a-Nb₂O₅–BaO (55 mol% Nb₂O₅, 45 mol% BaO) by r2SCAN meta-GGA (remark: a learned potential made the glass) -> DC dielectric constant 19.0
a-Te₅₀As₃₀Ge₂₀ by r2SCAN+D3 (remark: a learned potential made the glass) -> E_form 0.0777 eV atom⁻¹
a-In₂O₃–SnO₂–Al₂O₃ (60.2 mol% In₂O₃, 30.5 mol% SnO₂, 9.3 mol% Al₂O₃) by r2SCAN+rVV10 (remark: a learned potential made the glass) -> ρ 6.489 g/cc, elastic modulus 107 GPa, average number of nearest neighbors per cation 5.57, mean bond length ⟨d⟩ 2.114 Å, E_form -1.92 eV atom⁻¹
a-ZrO₂–Ta₂O₅–Nb₂O₅ (58.2 mol% ZrO₂, 22 mol% Ta₂O₅, 19.9 mol% Nb₂O₅) by r2SCAN meta-GGA (remark: a learned potential made the glass) -> DC dielectric constant 21.4
amorphous Si45Ge16Te20Se19 by r2SCAN meta-GGA (remark: a learned potential made the glass) -> DC dielectric constant 12.9
amorphous Sr57Si43 oxynitride with 25% N by r2SCAN meta-GGA (remark: a learned potential made the glass) -> E_form -2.647 eV atom⁻¹
a-In₂O₃-Ga₂O₃-ZnO (molar ratio 34.4:21.9:43.8) by r2SCAN+rVV10 (remark: a learned potential made the glass) -> ρ 6.140 g/cc, elastic modulus 102 GPa, average number of nearest neighbors per cation 4.94, mean bond length ⟨d⟩ 2.051 Å, E_form -1.78 eV atom⁻¹
Co₈₄Zr₁₁W₅ amorphous alloy (at.%) by r2SCAN meta-GGA (remark: a learned potential made the glass) -> ρ 9.240 g/cc, mean bond length ⟨d⟩ 2.594 Å, E_form 0.0602 eV atom⁻¹
a-SnO₂-In₂O₃-ZnO (molar ratio 76:11.7:12.3) by r2SCAN with HSE06's shift (remark: a learned potential made the glass) -> index of refraction at 633 nm 2.106
a-SiO₂–MgO (72 mol% SiO₂, 28 mol% MgO) by r2SCAN meta-GGA (remark: a learned potential made the glass) -> DC dielectric constant 5.25
amorphous Si56Al44 oxide by r2SCAN meta-GGA (remark: a learned potential made the glass) -> DC dielectric constant 5.10
amorphous Sn29In28Zn25Ga18 oxide by r2SCAN+rVV10 (remark: a learned potential made the glass) -> ρ 6.286 g/cc, elastic modulus 115 GPa, average number of nearest neighbors per cation 5.26, mean bond length ⟨d⟩ 2.057 Å, E_form -1.77 eV atom⁻¹
amorphous C50H50 at 2.050 g/cm³ by r2SCAN with HSE06's shift (remark: a learned potential made the glass; this method failed a lab check: refractive index) -> index of refraction at 633 nm 2.267
amorphous In53Ga21Zn16Sn10 oxide by r2SCAN+rVV10 (remark: a learned potential made the glass) -> ρ 6.415 g/cc, elastic modulus 115 GPa, average number of nearest neighbors per cation 5.28, mean bond length ⟨d⟩ 2.083 Å, E_form -1.80 eV atom⁻¹
a-SiO₂–Y₂O₃–Al₂O₃ (74.2 mol% SiO₂, 15.1 mol% Y₂O₃, 10.7 mol% Al₂O₃) by r2SCAN meta-GGA (remark: a learned potential made the glass) -> DC dielectric constant 7.17
a-In₂O₃–HfO₂–Ga₂O₃–ZnO (25.9 mol% In₂O₃, 35 mol% HfO₂, 14 mol% Ga₂O₃, 25.2 mol% ZnO) by r2SCAN+rVV10 (remark: a learned potential made the glass) -> ρ 7.090 g/cc, elastic modulus 118 GPa, average number of nearest neighbors per cation 5.29, mean bond length ⟨d⟩ 2.069 Å, E_form -2.36 eV atom⁻¹
a-Y₂O₃–HfO₂–Al₂O₃ (29.8 mol% Y₂O₃, 47.3 mol% HfO₂, 22.9 mol% Al₂O₃) by r2SCAN meta-GGA (remark: a learned potential made the glass) -> DC dielectric constant 16.6
amorphous Zn79Sn21 oxide by r2SCAN meta-GGA (remark: a learned potential made the glass) -> DC dielectric constant 14.1
amorphous Mg50Si50 oxynitride with 38% N by r2SCAN meta-GGA (remark: a learned potential made the glass) -> computed Eg including tail states 3.20 eV
a-Si₀.₆₃Sr₀.₂₁Y₀.₀₉Ca₀.₀₇O₁.₂₈N₀.₂₆ by r2SCAN meta-GGA (remark: a learned potential made the glass) -> DC dielectric constant 9.03
a-SnO₂–In₂O₃–Ga₂O₃–ZnO (74.3 mol% SnO₂, 15 mol% In₂O₃, 4.8 mol% Ga₂O₃, 6 mol% ZnO) by r2SCAN+rVV10 (remark: a learned potential made the glass) -> ρ 6.549 g/cc, elastic modulus 116 GPa, average number of nearest neighbors per cation 5.66, mean bond length ⟨d⟩ 2.074 Å, E_form -1.77 eV atom⁻¹
a-SiO₂–SrO (90 mol% SiO₂, 10 mol% SrO) by r2SCAN+rVV10 (remark: a learned potential made the glass) -> ρ 2.450 g/cc, elastic modulus 64.4 GPa, average number of nearest neighbors per cation 4.16, mean bond length ⟨d⟩ 1.753 Å, E_form -3.00 eV atom⁻¹
a-TiO₂–Nb₂O₅–Ta₂O₅ (86.4 mol% TiO₂, 8.5 mol% Nb₂O₅, 5.1 mol% Ta₂O₅) by r2SCAN+rVV10 (remark: a learned potential made the glass) -> ρ 4.585 g/cc, elastic modulus 133 GPa, average number of nearest neighbors per cation 5.77, mean bond length ⟨d⟩ 1.956 Å, E_form -3.19 eV atom⁻¹
amorphous Al63Zr30Ti7 oxide by r2SCAN with HSE06's shift (remark: a learned potential made the glass) -> computed Tauc-plot optical bandgap 4.46 eV, index of refraction at 633 nm 1.921